Computed values

| Compound | Case | Functional | Remark | Total Bader charge of the atoms that came from the gas (at the transition state) [e] | Total Bader charge of the atoms that came from the gas (with the products adsorbed) [e] |
|---|---|---|---|---|---|
| dehydroxylated α-quartz SiO2(0001) with siloxane bridges | etch step (*O)2SiF2 + HCl(g) → (*O)SiClF2 + *OH (HCl breaking the Si-O back bond; once the site has reacted with 2 HF), cell area 1.44 nm² | r2SCAN+rVV10 | charges from the smooth valence density | -0.03 | -0.05 |